crystal  symmetry  case  theory  remark  result
Ra$_{2}$YMoO$_{6}$  Fm$\bar{3}$m  -  r2SCAN  -  wavenumber of the lowest-lying optical phonon at the Brillouin zone centre (negative if imaginary) 88.59 cm-1
YGa$_{3}$N$_{4}$  Pmm2  -  BEEF-vdW  -  wavenumber of the lowest-lying optical phonon at the Brillouin zone centre (negative if imaginary) 112.4 cm-1
CuAl$_{2}$Se$_{3}$Cl  Cm  -  PBEsol  -  wavenumber of the lowest-lying optical phonon at the Brillouin zone centre (negative if imaginary) 53.47 cm-1
Ag2Al2STe3  C2  at 1.5 GPa  r2SCAN  -  wavenumber of the lowest-lying optical phonon at the Brillouin zone centre (negative if imaginary) 25.33 cm-1
Hg$_{2}$AlBiO$_{6}$  R3  -  PBEsol  -  wavenumber of the lowest-lying optical phonon at the Brillouin zone centre (negative if imaginary) 51.58 cm-1
NbGa  Cmcm  -0.5% biaxial strain in the (010) plane  PBEsol  -  wavenumber of the lowest-lying optical phonon at the Brillouin zone centre (negative if imaginary) 94.49 cm-1
zinc-blende ZnO  -  under uniaxial strain of +2.4% in the [001] direction, other dimensions fixed  PBEsol0  -  wavenumber of the lowest-lying optical phonon at the Brillouin zone centre (negative if imaginary) 384.1 cm-1
TlSbTeO$_{6}$  P312  -1% (0001) biaxial strain  PBEsol  -  wavenumber of the lowest-lying optical phonon at the Brillouin zone centre (negative if imaginary) 46.24 cm-1; ε$_{∞}$ (isotropic average) 3.860; directionally averaged long-wavelength refractive index 1.965; Δn (n$_{e}$ − n$_{o}$) -0.060
Au$_{3}$NbTe$_{4}$  P$\bar{4}$3m  -  LDA  -  wavenumber of the lowest-lying optical phonon at the Brillouin zone centre (negative if imaginary) 39.55 cm-1
TaPdCu4  F-43m  -  PBEsol  -  wavenumber of the lowest-lying optical phonon at the Brillouin zone centre (negative if imaginary) 104.1 cm-1; EPC constant λ 0.523; electron mean free path λ (300 K) 2.819 nm
monoclinic diarsenic tritelluride  -  uniaxial strain ε = -4.5% along [001]  SevenNet-l3i5+D3(BJ) (machine-learned potential)  -  wavenumber of the lowest-lying optical phonon at the Brillouin zone centre (negative if imaginary) 37.56 cm-1
CuSbS  C2/m  at 3 GPa  PET-OMAD-S (machine-learned potential)  -  wavenumber of the lowest-lying optical phonon at the Brillouin zone centre (negative if imaginary) 46.71 cm-1
Nb$_{5}$Ta$_{2}$  R$\bar{3}$m  -  PET-OMAD-S (machine-learned potential)  -  wavenumber of the lowest-lying optical phonon at the Brillouin zone centre (negative if imaginary) 75.44 cm-1
YPdAs  F$\bar{4}$3m  lattice parameters set to YPdSb values  PET-MAD-S 1.6+D3(BJ) (machine-learned potential)  -  wavenumber of the lowest-lying optical phonon at the Brillouin zone centre (negative if imaginary) 115.9 cm-1
CrCu$_{5}$  Cmmm  -  PBEsol  not the ground state  wavenumber of the lowest-lying optical phonon at the Brillouin zone centre (negative if imaginary) 158.4 cm-1
AlB$_{4}$N$_{5}$  R3m  at a pressure of 5 GPa  r2SCAN  -  wavenumber of the lowest-lying optical phonon at the Brillouin zone centre (negative if imaginary) 182.7 cm-1; lattice thermal conductivity at 300 K, averaged over x, y and z 212.6 W/m-K; 300 K lattice thermal conductivity (LTC) transverse to the c axis 276.2 W/m-K; isotopically pure lattice thermal conductivity κ$_{pure}$ at 300 K, averaged over x, y and z 261.6 W/m-K